Computed values

| Formula | Space group | Functional | Result | lab value |
|---|---|---|---|---|
| rhombohedral ZnMgGe₂O₆ | R3 | DFT-PBE | a-axis lattice constant 5.025 Å; cell parameter along the c axis 14.02 Å; crystallographic density Dx 5.378 g/cm³; average distance from each atom to its closest neighbor 1.927 Å; average nearest-neighbor distance around Ge (CN = 6) 1.933 Å | - |
| rhombohedral FeCo | R-3m | DFT-PBE | a-axis lattice constant 2.535 Å; cell parameter along the c axis 12.24 Å; crystallographic density Dx 8.389 g/cm³; average distance from each atom to its closest neighbor 2.511 Å; minimum interatomic distance 2.511 Å | FeCo (phase not stated): density 8.3 g/cm³ (Permendur, nominal 50% Co) |